Calculated properties

When ferroelectric LN is calculated with GLLB-SC (remark: doubtful), the hole mass (harmonic mean over directions) is 2.278 m_e.
When 2H-WTe2 [P63/mmc] is calculated with optB86b-vdW (remark: doubtful), the hole mass (harmonic mean over directions) is 0.488 m_e.
We ran revTPSS on rhombohedral Tl2CdSe2O6 [R-3m] (on the lattice of K2CdSe2O6) and found that its hole mass (harmonic mean over directions) is 1.455 m_e.
When monoclinic Y2HfSiO7 [Cm] is calculated with DFT (PBE) (remark: doubtful), the hole mass (harmonic mean over directions) is 4.326 m_e.
We ran DFT (PBE) on orthorhombic tantala [Pmmn] (+1.5% biaxial strain in the (100) plane, other dimensions held) and found that its hole mass (harmonic mean over directions) is 2.430 m_e, its energy relative to the unstrained cell is 7.670 meV/atom and its mean in-plane stress, positive in tension is 5.846 GPa.
When GeSi7C8 [P3m1] is calculated with WC, the hole mass (harmonic mean over directions) is 0.628 m_e.
We ran AM05 on tetragonal lead-tin yellow type I [P42/mbc] (at 4 GPa) (remark: doubtful) and found that its hole mass (harmonic mean over directions) is 1.093 m_e.
When monoclinic Sc3AlN4 [Pm] (on the lattice of In3AlN4) is calculated with optB86b-vdW, the hole mass (harmonic mean over directions) is 2.466 m_e.